Relaxed structures from a DFT study of Ga on Al's site next to La on Al's site in Al2O3 (R-3c)

They can include metastable forms and reference structures, such as a clean host or a free molecule. Learned potentials proposed many of the starting structures, and made any amorphous part.

A periodic cell (Al74GaLaO114, charge +1, net moment 1 μB), relaxed in HSE06:
190
Lattice="4.7529 10.9763 -4.3267 7.1293 -9.6043 -4.3267 -11.8822 -1.372 -4.3267" pbc="T T T"
O -0.725 -1.477 -11.904
O 1.645 0.119 -11.906
O -0.92 1.376 -11.912
Al -0.003 0.006 -11.062
Al 0 -2.739 -10.574
Al -2.369 1.378 -10.569
Al 2.366 1.38 -10.573
O -1.467 -0.021 -9.76
O 3.129 2.856 -9.76
O -1.657 5.388 -9.751
O -1.645 -5.364 -9.715
O -3.834 -4.106 -9.724
O 0.899 -4.107 -9.725
O -1.649 -2.853 -9.732
O 3.104 -2.854 -9.734
O -4.035 -1.259 -9.737
O 0.723 -1.264 -9.749
O 5.477 -1.251 -9.738
O 3.299 0.007 -9.747
O -4.026 1.257 -9.735
O 0.717 1.256 -9.746
O 5.487 1.258 -9.748
O -1.646 2.861 -9.734
O -3.828 4.116 -9.734
O 0.929 4.105 -9.736
Al -4.759 -5.478 -8.886
Al -0.007 -5.486 -8.883
Al -2.384 -1.379 -8.901
Al 2.372 -1.367 -8.933
Al 7.133 -1.309 -8.9
Al -4.747 2.746 -8.894
Al 4.766 2.741 -8.906
Al -2.371 6.858 -8.891
Al -0.001 2.741 -8.83
Al -4.754 -8.224 -8.391
Al -2.384 -4.12 -8.403
Al 2.333 -4.115 -8.417
Al -4.752 0.008 -8.419
Al -0.019 -0.014 -8.44
Al 4.769 -0.017 -8.441
Al 9.515 0.009 -8.407
Al -2.365 4.125 -8.414
Al 2.39 4.112 -8.428
Al -4.754 8.23 -8.391
O -0.928 -9.601 -7.584
O -3.104 -8.342 -7.584
O -0.737 -6.754 -7.579
O -5.485 -6.747 -7.576
O -3.305 -5.493 -7.572
O 1.439 -5.492 -7.564
O -5.488 -4.23 -7.579
O -0.741 -4.24 -7.562
O 4.005 -4.221 -7.567
O 1.623 -2.654 -7.578
O -3.103 -2.639 -7.57
O 6.401 -2.61 -7.563
O -5.655 -1.38 -7.563
O -0.925 -1.386 -7.572
O 3.836 -1.392 -7.592
O 8.589 -1.348 -7.56
O 1.657 -0.152 -7.62
O -3.119 -0.135 -7.58
O 6.404 -0.103 -7.577
O -0.796 1.432 -7.632
O -5.49 1.485 -7.578
O 4.081 1.473 -7.599
O 8.784 1.491 -7.576
O -3.327 2.746 -7.595
O 1.542 2.681 -7.648
O 6.216 2.747 -7.564
O -5.478 4.009 -7.56
O 4.034 4.003 -7.568
O 8.785 4.007 -7.571
O -0.716 4.076 -7.616
O -7.847 5.612 -7.562
O -3.104 5.604 -7.566
O 1.666 5.624 -7.594
O -5.669 6.861 -7.557
O -0.928 6.888 -7.582
O -3.106 8.125 -7.571
Al 2.467 1.324 -6.855
Al -2.443 1.355 -6.785
Al 0.015 5.552 -6.776
Al -7.125 -6.863 -6.721
Al -2.382 -6.862 -6.728
Al 2.351 -6.86 -6.708
Al -4.743 -2.762 -6.728
Al -0.032 -2.773 -6.727
Al 4.759 -2.747 -6.728
Al 9.52 -2.705 -6.709
Al -7.104 1.396 -6.703
Al 7.138 1.376 -6.735
Al -4.755 5.494 -6.726
Al 4.763 5.491 -6.724
Al -2.379 9.612 -6.741
Al 2.376 -9.589 -6.251
Al 2.339 -1.469 -6.312
Al -2.376 -1.376 -6.256
Al 7.138 -1.369 -6.255
Al -2.374 6.864 -6.252
Al -4.753 -5.504 -6.24
Al -0.009 -5.504 -6.246
Al 4.713 -5.492 -6.235
Al -7.119 -1.39 -6.215
Al -4.756 2.742 -6.241
Al -9.517 2.797 -6.222
Al 4.764 2.758 -6.25
Al 7.14 6.846 -6.242
Al 2.377 6.887 -6.247
La 0.058 2.672 -5.707
O 3.231 -0.005 -5.576
O -8.614 1.371 -5.452
O 3.1 -8.117 -5.398
O 0.921 -6.864 -5.405
O 5.669 -6.855 -5.425
O -1.648 -5.604 -5.411
O 3.091 -5.6 -5.389
O 7.843 -5.593 -5.412
O -8.768 -4.009 -5.404
O -4.029 -4.011 -5.412
O 0.722 -4.042 -5.397
O 5.482 -4.016 -5.428
O -1.462 -2.751 -5.405
O 3.296 -2.766 -5.415
O -6.204 -2.748 -5.409
O 0.73 -1.58 -5.398
O -8.775 -1.485 -5.407
O -4.022 -1.495 -5.408
O 5.483 -1.492 -5.408
O -6.43 0.107 -5.396
O -1.61 0.132 -5.421
O 1.304 0.866 -5.371
O -3.925 1.292 -5.433
O 5.666 1.368 -5.405
O -6.414 2.631 -5.404
O -2.059 2.649 -5.397
O 3.079 2.646 -5.429
O 5.485 4.231 -5.4
O -4.087 4.255 -5.395
O 0.941 4.592 -5.388
O -1.44 5.483 -5.414
O 3.361 5.549 -5.398
O 5.508 6.761 -5.394
O 0.716 6.885 -5.43
O 3.11 8.365 -5.404
O 0.934 9.645 -5.406
Al 4.746 -8.228 -4.56
Al -2.382 -4.123 -4.57
Al 2.373 -4.13 -4.554
Al -9.505 0.002 -4.559
Al -4.79 -0.033 -4.567
Al 4.754 8.23 -4.553
Al -0.009 -0.174 -4.503
Al 4.839 -0.026 -4.524
Al -2.468 4.184 -4.537
Al 2.49 4.22 -4.543
Al 2.38 -6.862 -4.072
Al 0.007 -2.812 -4.08
Al 4.745 -2.759 -4.085
Al -4.742 -2.74 -4.091
Al -7.131 1.374 -4.073
Al -2.472 1.377 -4.094
Al 4.795 5.522 -4.08
Al 0.043 5.586 -4.087
Ga 2.408 1.39 -3.868
O -0.686 1.311 -3.377
O -3.094 -2.842 -3.255
O -5.481 -1.262 -3.251
O 4.024 -1.255 -3.253
O 1.559 2.937 -3.308
O -0.899 4.101 -3.339
O 1.653 -5.384 -3.232
O -0.918 -4.124 -3.236
O 3.834 -4.121 -3.246
O 1.654 -2.876 -3.234
O -0.727 -1.292 -3.227
O 1.439 -0.081 -3.154
O -3.3 -0.002 -3.245
O 4.109 1.246 -3.236
O -5.489 1.258 -3.235
O -3.137 2.866 -3.193
O 3.839 4.125 -3.242
O 1.678 5.426 -3.195
Al -2.386 -1.368 -2.395
Al 2.396 -1.425 -2.362
Al -0.044 2.766 -2.36
Al 0.024 -0.03 -1.868
O -1.635 -0.085 -1.103
O 0.727 1.494 -1.107
O 0.93 -1.391 -1.046

A periodic cell (Al74GaLaO114), relaxed in HSE06:
190
Lattice="4.7529 10.9763 -4.3267 7.1293 -9.6043 -4.3267 -11.8822 -1.372 -4.3267" pbc="T T T"
O -0.72 -1.465 -11.91
O 1.65 0.098 -11.892
O -0.94 1.368 -11.896
Al -0.008 0.008 -11.051
Al 0.004 -2.723 -10.568
Al -2.383 1.387 -10.578
Al 2.403 1.355 -10.559
La -2.381 -6.855 -10.02
O -1.663 -2.704 -9.763
O 0.742 1.283 -9.761
O 3.1 2.861 -9.758
O 0.924 4.117 -9.757
O -1.404 -4.977 -9.719
O -3.814 -4.129 -9.745
O 0.986 -4.066 -9.718
O 3.129 -2.841 -9.723
O -4.032 -1.25 -9.738
O 5.482 -1.262 -9.731
O 0.734 -1.24 -9.733
O -1.445 0.043 -9.733
O 3.301 -0.01 -9.718
O -4.022 1.259 -9.741
O 5.479 1.254 -9.727
O -1.656 2.861 -9.727
O -3.836 4.114 -9.729
O -1.662 5.379 -9.714
Al -4.864 -5.417 -8.858
Al 0.113 -5.427 -8.859
Al 2.38 -1.366 -8.885
Al 7.128 -1.364 -8.899
Al -2.379 -1.304 -8.898
Al -4.748 2.74 -8.898
Al -0.003 2.746 -8.895
Al 4.75 2.742 -8.896
Al -2.376 6.854 -8.881
Al -4.864 -8.231 -8.411
Al 2.408 -4.082 -8.408
Al -2.322 -4.019 -8.417
Al -4.748 -0.012 -8.423
Al 0.01 0.011 -8.408
Al 4.749 0.003 -8.399
Al 9.513 0.009 -8.422
Al -2.375 4.118 -8.4
Al 2.375 4.116 -8.406
Al -4.747 8.187 -8.404
O -3.1 -8.299 -7.681
O -0.769 -6.766 -7.682
O -3.263 -5.514 -7.68
O 1.465 -5.478 -7.565
O -5.497 -4.224 -7.563
O 4.016 -4.218 -7.56
O -3.097 -2.615 -7.568
O 1.655 -2.618 -7.562
O 6.397 -2.625 -7.567
O -5.65 -1.399 -7.586
O -0.913 -1.353 -7.56
O 3.835 -1.371 -7.566
O 8.573 -1.335 -7.585
O -3.101 -0.103 -7.576
O 1.654 -0.104 -7.579
O 6.395 -0.107 -7.569
O -5.439 1.478 -7.583
O -0.728 1.493 -7.587
O 4.019 1.492 -7.58
O 8.768 1.483 -7.576
O -3.291 2.749 -7.568
O 1.453 2.747 -7.588
O 6.2 2.747 -7.58
O -5.474 4.005 -7.566
O -0.723 4.01 -7.577
O 4.025 4.01 -7.591
O 8.757 4.003 -7.561
O -7.835 5.632 -7.597
O -3.102 5.596 -7.559
O 1.649 5.598 -7.584
O -5.667 6.859 -7.558
O -0.919 6.853 -7.575
O -3.099 8.107 -7.563
O -0.912 -9.646 -7.515
O -5.524 -6.737 -7.51
O -0.697 -4.198 -7.513
Al 9.526 -2.662 -6.783
Al -7.056 1.33 -6.769
Al -7.163 -6.859 -6.706
Al -2.377 -6.859 -6.718
Al 2.369 -6.869 -6.724
Al -4.739 -2.747 -6.724
Al 0.015 -2.716 -6.706
Al 4.746 -2.736 -6.724
Al -2.367 1.378 -6.734
Al 2.373 1.381 -6.718
Al 7.12 1.378 -6.733
Al -4.744 5.491 -6.722
Al 0.005 5.489 -6.727
Al 4.746 5.485 -6.728
Al -2.362 9.576 -6.706
Al 2.364 -9.615 -6.251
Al -2.363 -1.375 -6.253
Al 7.129 -1.368 -6.255
Al -4.742 2.747 -6.253
Al 4.745 2.753 -6.25
Al -4.785 -5.504 -6.231
Al 0 -5.454 -6.232
Al 4.724 -5.489 -6.243
Al -7.104 -1.388 -6.238
Al 2.376 -1.363 -6.249
Al 0.004 2.756 -6.25
Al 7.116 6.848 -6.244
Al -2.368 6.855 -6.243
Al 2.375 6.851 -6.245
O 0.883 1.342 -5.461
O 3.06 -8.131 -5.403
O 0.893 -6.857 -5.433
O 5.546 -6.947 -5.438
O -1.653 -5.603 -5.43
O 3.08 -5.602 -5.405
O 7.385 -5.586 -5.384
O -8.781 -4.038 -5.394
O -4.015 -4.03 -5.432
O 0.733 -3.996 -5.388
O 5.402 -3.972 -5.391
O -6.195 -2.762 -5.404
O -1.451 -2.741 -5.4
O 3.27 -2.729 -5.395
O -8.768 -1.565 -5.396
O -3.994 -1.515 -5.403
O 0.727 -1.481 -5.403
O 5.485 -1.485 -5.405
O -6.261 0.051 -5.428
O -1.659 0.11 -5.415
O 3.129 0.099 -5.437
O -8.364 0.964 -5.396
O -3.82 1.376 -5.409
O 5.675 1.379 -5.414
O -6.419 2.625 -5.42
O -1.647 2.635 -5.413
O 3.093 2.663 -5.441
O -4.023 4.229 -5.404
O 0.725 4.245 -5.417
O 5.504 4.231 -5.434
O -1.458 5.492 -5.409
O 3.306 5.488 -5.414
O 5.481 6.747 -5.408
O 0.712 6.771 -5.436
O 3.098 8.34 -5.411
O 0.92 9.608 -5.414
Al 4.694 -8.268 -4.569
Al -2.375 -4.116 -4.568
Al 2.368 -4.114 -4.555
Al -4.69 -0.03 -4.568
Al -0.017 -0.006 -4.578
Al 4.765 -0.004 -4.576
Al -2.377 4.119 -4.569
Al 4.749 8.228 -4.567
Al -9.511 -0.128 -4.533
Al 2.373 4.134 -4.501
Al 2.362 -6.856 -4.083
Al -4.752 -2.757 -4.082
Al -0.003 -2.746 -4.072
Al 4.705 -2.731 -4.081
Al -7.074 1.275 -4.088
Al -2.389 1.378 -4.097
Al 0.002 5.503 -4.095
Al 4.762 5.477 -4.095
Ga 2.367 1.376 -4.032
O -3.105 -2.866 -3.252
O -0.752 1.235 -3.259
O 4.106 1.222 -3.255
O -3.129 2.856 -3.257
O 1.522 2.874 -3.3
O -0.97 4.125 -3.268
O 3.91 4.059 -3.314
O 1.655 5.487 -3.317
O 1.639 -5.378 -3.248
O -0.925 -4.122 -3.249
O 3.813 -4.116 -3.234
O 1.64 -2.864 -3.23
O -5.47 -1.277 -3.232
O -0.742 -1.271 -3.243
O 4.019 -1.266 -3.235
O 1.421 -0.056 -3.221
O -3.293 -0.004 -3.248
O -5.469 1.248 -3.24
Al -2.383 -1.384 -2.406
Al 2.377 -1.401 -2.384
Al -0.104 2.728 -2.441
Al -0.011 -0.013 -1.92
O 0.916 -1.38 -1.068
O -1.657 -0.123 -1.081
O 0.729 1.504 -1.097

A periodic cell (Al74GaLaO114, charge -2), relaxed in HSE06:
190
Lattice="4.7529 10.9763 -4.3267 7.1293 -9.6043 -4.3267 -11.8822 -1.372 -4.3267" pbc="T T T"
O -0.73 -1.471 -11.892
O 1.641 0.123 -11.914
O -0.917 1.38 -11.911
Al 0.001 0.01 -11.047
Al 0.02 -2.728 -10.569
Al -2.359 1.381 -10.563
Al 2.364 1.375 -10.588
O 0.734 -1.264 -9.75
O -1.457 -0.017 -9.76
O 3.303 0.002 -9.769
O 3.126 2.852 -9.775
O -1.645 -5.351 -9.711
O -3.829 -4.082 -9.694
O 0.9 -4.109 -9.723
O 3.102 -2.86 -9.749
O -1.632 -2.836 -9.723
O -4.01 -1.251 -9.745
O 5.474 -1.243 -9.748
O -4.005 1.266 -9.736
O 0.719 1.255 -9.75
O 5.48 1.263 -9.748
O -1.641 2.867 -9.733
O -3.826 4.111 -9.732
O 0.926 4.098 -9.733
O -1.662 5.391 -9.748
Al -4.763 -5.466 -8.873
Al -0.009 -5.493 -8.888
Al -2.371 -1.361 -8.888
Al 2.389 -1.376 -8.912
Al 7.117 -1.296 -8.888
Al -4.741 2.737 -8.89
Al 4.752 2.738 -8.899
Al -2.381 6.862 -8.896
Al 0.008 2.732 -8.783
Al -4.751 -8.217 -8.4
Al -2.375 -4.124 -8.398
Al 2.331 -4.11 -8.41
Al -4.769 -0.016 -8.407
Al 0.019 0 -8.401
Al 4.743 -0.007 -8.42
Al 9.516 0.025 -8.411
Al -2.355 4.122 -8.409
Al 2.381 4.083 -8.409
Al -4.766 8.236 -8.406
O 1.707 -0.175 -7.661
O -0.935 -9.605 -7.596
O -3.105 -8.344 -7.591
O -5.487 -6.753 -7.559
O -0.737 -6.757 -7.581
O -3.3 -5.49 -7.558
O 1.438 -5.498 -7.57
O -5.485 -4.252 -7.567
O -0.731 -4.243 -7.566
O 3.987 -4.216 -7.565
O 1.637 -2.66 -7.573
O -3.076 -2.646 -7.56
O 6.406 -2.599 -7.562
O -5.57 -1.458 -7.592
O -0.913 -1.38 -7.566
O 3.858 -1.428 -7.641
O -7.484 -0.14 -7.56
O -3.117 -0.134 -7.579
O 6.396 -0.093 -7.577
O -0.813 1.437 -7.646
O -5.452 1.508 -7.575
O 4.062 1.488 -7.605
O 8.786 1.504 -7.579
O 1.533 2.673 -7.643
O 6.222 2.748 -7.576
O -3.314 2.755 -7.588
O -5.476 4.017 -7.563
O 4.056 4.028 -7.614
O 8.788 4.01 -7.573
O -0.722 4.086 -7.615
O -7.828 5.63 -7.554
O -3.106 5.603 -7.57
O 1.664 5.621 -7.602
O -0.937 6.883 -7.585
O -3.112 8.125 -7.582
O 8.586 -1.302 -7.546
O -5.661 6.863 -7.548
Al -2.42 1.355 -6.772
Al 0.01 5.545 -6.767
Al -7.124 -6.864 -6.716
Al -2.384 -6.87 -6.723
Al 2.347 -6.859 -6.709
Al -4.722 -2.785 -6.732
Al -0.005 -2.777 -6.724
Al 4.755 -2.734 -6.729
Al 9.536 -2.641 -6.698
Al 2.459 1.285 -6.679
Al -7.104 1.389 -6.729
Al 7.139 1.386 -6.725
Al -4.751 5.493 -6.724
Al 4.76 5.486 -6.727
Al -2.388 9.612 -6.738
Al -7.081 -1.379 -6.267
Al 2.373 -1.381 -6.259
Al -9.56 2.839 -6.27
Al 4.747 2.754 -6.262
Al -2.374 6.868 -6.252
Al 2.361 -9.58 -6.248
Al -4.756 -5.519 -6.233
Al -0.014 -5.513 -6.247
Al 4.718 -5.486 -6.248
Al -2.376 -1.383 -6.245
Al 7.136 -1.36 -6.239
Al -4.749 2.738 -6.243
Al 7.137 6.829 -6.247
Al 2.365 6.876 -6.236
O 3.295 0.003 -5.568
O 1.024 0.8 -5.599
La 0.093 2.684 -5.619
O -8.608 1.399 -5.454
O 3.08 2.745 -5.538
O 3.102 -8.116 -5.394
O 0.922 -6.873 -5.414
O 5.665 -6.848 -5.42
O -1.654 -5.612 -5.418
O 3.092 -5.601 -5.391
O 7.83 -5.569 -5.36
O 0.718 -4.077 -5.392
O -8.778 -4.024 -5.405
O -4.033 -4.023 -5.411
O 5.48 -4.017 -5.422
O -6.203 -2.752 -5.408
O -1.475 -2.782 -5.421
O 3.298 -2.767 -5.411
O 0.718 -1.648 -5.409
O -8.78 -1.496 -5.435
O -4.02 -1.506 -5.392
O 5.508 -1.512 -5.404
O -6.414 0.103 -5.352
O -1.67 0.118 -5.411
O -3.937 1.296 -5.423
O 5.713 1.384 -5.432
O -6.408 2.635 -5.41
O -2.064 2.648 -5.387
O 5.494 4.231 -5.407
O -4.088 4.256 -5.395
O 0.955 4.66 -5.407
O -1.449 5.495 -5.414
O 3.37 5.557 -5.399
O 5.509 6.757 -5.389
O 0.701 6.924 -5.438
O 3.095 8.358 -5.391
O 0.92 9.656 -5.403
Al 4.754 -8.223 -4.562
Al -2.384 -4.136 -4.567
Al 2.37 -4.13 -4.559
Al 0.001 -0.185 -4.555
Al -9.507 0.005 -4.615
Al -4.788 -0.034 -4.556
Al 4.777 0.001 -4.592
Al 2.489 4.187 -4.558
Al -2.467 4.189 -4.537
Al 4.746 8.225 -4.542
Al 2.381 -6.868 -4.076
Al -0.006 -2.801 -4.074
Al -4.756 -2.744 -4.095
Al 4.748 -2.746 -4.091
Al -7.137 1.367 -4.091
Al -2.47 1.371 -4.092
Al 4.789 5.52 -4.084
Al 0.076 5.598 -4.069
Ga 2.379 1.323 -3.632
O -0.719 1.313 -3.351
O -3.123 -2.861 -3.252
O -0.862 -1.334 -3.277
O 1.411 3.305 -3.297
O -0.969 4.139 -3.314
O 1.658 -5.409 -3.227
O -0.925 -4.128 -3.235
O 3.842 -4.13 -3.246
O 1.65 -2.944 -3.227
O -5.487 -1.268 -3.241
O 4.029 -1.278 -3.241
O 1.247 -0.393 -3.198
O -3.331 0.005 -3.234
O -5.502 1.264 -3.222
O -3.154 2.861 -3.191
O 3.846 4.147 -3.248
O 1.698 5.589 -3.202
Al 2.387 -1.456 -2.387
Al -2.429 -1.383 -2.402
Al -0.033 2.785 -2.376
Al -0.001 -0.067 -1.914
O -1.647 -0.093 -1.1
O 0.709 1.486 -1.12
O 0.908 -1.407 -1.006

A periodic cell (Al74GaLaO114, charge -2), relaxed in HSE06:
190
Lattice="4.7529 10.9763 -4.3267 7.1293 -9.6043 -4.3267 -11.8822 -1.372 -4.3267" pbc="T T T"
O -0.731 -1.478 -11.89
O 1.632 0.126 -11.883
O -0.917 1.378 -11.895
Al -0.017 -0.007 -10.929
Al 0.01 -2.735 -10.567
Al -2.366 1.382 -10.564
Al 2.35 1.367 -10.562
O 3.123 -2.889 -9.764
O 0.75 -1.306 -9.777
O 5.498 -1.254 -9.758
O -1.509 -0.012 -9.792
O 3.343 -0.014 -9.811
O 5.495 1.258 -9.756
O -1.661 2.893 -9.757
O 3.126 2.851 -9.772
O -1.667 5.404 -9.758
O -1.649 -5.347 -9.701
O -3.832 -4.084 -9.699
O 0.903 -4.119 -9.725
O -1.642 -2.838 -9.711
O -4.032 -1.249 -9.732
O -4.032 1.268 -9.741
O 0.722 1.255 -9.688
O -3.837 4.118 -9.734
O 0.922 4.111 -9.736
Al 2.398 -1.407 -9.013
Al -4.76 -5.466 -8.869
Al -0.012 -5.485 -8.883
Al -2.345 -1.323 -8.895
Al 7.134 -1.306 -8.892
Al -4.757 2.744 -8.897
Al 4.758 2.729 -8.911
Al -2.383 6.864 -8.898
Al -0.022 2.751 -8.805
Al -4.76 -8.224 -8.381
Al -2.382 -4.099 -8.391
Al 2.341 -4.13 -8.413
Al -4.778 -0.006 -8.424
Al 4.752 -0.032 -8.435
Al 9.524 0.025 -8.405
Al -2.365 4.12 -8.412
Al 2.382 4.086 -8.413
Al -4.779 8.241 -8.384
Al 0.122 0.11 -7.998
O 1.903 -0.221 -7.794
O -0.946 1.533 -7.704
O 1.531 2.672 -7.652
O -0.931 -9.598 -7.598
O -3.114 -8.342 -7.572
O -5.488 -6.738 -7.562
O -0.745 -6.75 -7.576
O -3.303 -5.476 -7.556
O 1.437 -5.505 -7.57
O -5.489 -4.226 -7.575
O -0.734 -4.233 -7.559
O 4.011 -4.243 -7.569
O 1.646 -2.682 -7.573
O -3.099 -2.621 -7.557
O 6.428 -2.612 -7.558
O 3.914 -1.475 -7.647
O -5.686 -1.381 -7.58
O -3.141 -0.129 -7.574
O 6.402 -0.1 -7.578
O -5.516 1.484 -7.588
O 4.075 1.478 -7.617
O 8.767 1.502 -7.596
O 6.221 2.747 -7.577
O -3.362 2.763 -7.588
O -5.491 4.014 -7.563
O 4.059 4.03 -7.624
O 8.78 4.012 -7.578
O -0.725 4.101 -7.629
O -7.843 5.623 -7.551
O -3.102 5.597 -7.573
O 1.668 5.62 -7.594
O -5.66 6.844 -7.562
O -0.926 6.881 -7.585
O -3.107 8.115 -7.585
O -0.897 -1.36 -7.532
O 8.592 -1.317 -7.548
Al 2.455 1.263 -6.763
Al -2.474 1.377 -6.761
Al 0.016 5.521 -6.764
Al -2.383 9.613 -6.753
Al -7.129 -6.859 -6.721
Al -2.392 -6.864 -6.72
Al 2.349 -6.87 -6.715
Al 0.007 -2.782 -6.707
Al 4.786 -2.764 -6.733
Al -4.762 -2.742 -6.738
Al 9.524 -2.666 -6.695
Al -7.162 1.371 -6.741
Al 7.135 1.381 -6.732
Al -4.749 5.484 -6.73
Al 4.758 5.49 -6.73
Al 2.373 -9.591 -6.257
Al -7.155 -1.379 -6.269
Al 2.419 -1.431 -6.332
Al 4.758 2.765 -6.279
Al -2.352 6.859 -6.263
Al -4.76 -5.499 -6.232
Al -0.015 -5.517 -6.245
Al 4.725 -5.503 -6.243
Al -2.386 -1.373 -6.238
Al 7.134 -1.356 -6.238
O 0.696 0.575 -6.192
Al -4.791 2.74 -6.248
Al -9.541 2.825 -6.221
Al 7.131 6.833 -6.246
Al 2.372 6.881 -6.24
O 3.223 0.003 -5.575
La 0.12 2.61 -5.612
O 3.113 2.771 -5.544
O 3.103 -8.119 -5.405
O 0.924 -6.879 -5.42
O 5.673 -6.853 -5.411
O -1.657 -5.607 -5.416
O 3.093 -5.604 -5.394
O 7.833 -5.571 -5.353
O 0.718 -4.083 -5.389
O -8.778 -4.026 -5.404
O -4.036 -4.006 -5.41
O 5.491 -4.024 -5.427
O -1.466 -2.766 -5.41
O 3.315 -2.783 -5.42
O -6.221 -2.742 -5.42
O 0.78 -1.667 -5.373
O -8.793 -1.498 -5.399
O -4.045 -1.496 -5.409
O 5.498 -1.502 -5.399
O -6.448 0.103 -5.411
O -1.705 0.118 -5.388
O -3.962 1.308 -5.434
O -8.618 1.391 -5.427
O 5.67 1.381 -5.42
O -6.433 2.633 -5.408
O -2.054 2.638 -5.378
O -4.088 4.242 -5.395
O 5.494 4.242 -5.419
O 0.956 4.611 -5.378
O -1.437 5.486 -5.41
O 3.364 5.562 -5.396
O 5.503 6.762 -5.392
O 0.716 6.899 -5.433
O 3.104 8.363 -5.402
O 0.93 9.644 -5.411
Al 4.756 -8.23 -4.555
Al -2.383 -4.129 -4.567
Al 2.372 -4.131 -4.56
Al 0.078 -0.141 -4.613
Al -9.517 -0.001 -4.564
Al -4.813 -0.027 -4.576
Al 4.731 0 -4.596
Al -2.454 4.17 -4.544
Al 2.5 4.196 -4.534
Al 4.745 8.234 -4.536
Al 2.38 -6.867 -4.083
Al 0.003 -2.793 -4.069
Al -4.753 -2.744 -4.099
Al 4.744 -2.746 -4.095
Al -7.154 1.377 -4.099
Al -2.461 1.358 -4.086
Al 4.786 5.529 -4.087
Al 0.073 5.585 -4.079
Ga 2.221 1.324 -4.001
O 3.838 -4.126 -3.252
O -3.109 -2.847 -3.259
O -5.493 -1.264 -3.263
O -0.781 -1.296 -3.266
O -0.72 1.313 -3.331
O -0.91 4.114 -3.316
O 1.656 -5.401 -3.234
O -0.923 -4.121 -3.236
O 1.65 -2.927 -3.22
O 4.009 -1.278 -3.247
O -3.332 -0.003 -3.238
O 4.038 1.244 -3.246
O -5.508 1.257 -3.244
O -3.143 2.853 -3.187
O 1.577 3.131 -3.189
O 3.859 4.158 -3.242
O 1.687 5.52 -3.186
O 1.365 -0.262 -3.138
Al 2.387 -1.462 -2.356
Al -2.395 -1.371 -2.407
Al -0.008 2.776 -2.355
Al 0.01 -0.05 -1.918
O -1.64 -0.091 -1.103
O 0.727 1.487 -1.114
O 0.909 -1.404 -1.011
